{"compound": "a-InGaZnO₄ (cooling rate 3 K/ps)", "system": "O atom (bonded to 1 In, 1 Ga and 1 Zn; 2.85 Å from the defect) at an O vacancy holding one H (charge +1; as H on metal; the missing O was bonded to 1 In, 1 Ga and 1 Zn; nearest metals In at 1.7 Å, Ga at 2.1 Å, Zn at 2.2 Å, Zn at 2.8 Å and Ga at 3.0 Å)", "method": "r2SCAN", "remark": "not checked against measurements; a learned potential made the glass; without the cell's charged background, about 0.2 eV higher per unit of positive charge; with the core hole its sign may differ", "O 1s binding energy shift in the initial-state approximation, relative to the O mean in the pristine film [eV]": 0.02, "ΔE_B(O 1s, initial state) with respect to the same site in the defect-free cell [eV]": -0.02}